DFT results

PBE0@PBE gives Ge2Y2Te5 (space group P-3m1) a calculated direct band gap of 1.921 eV.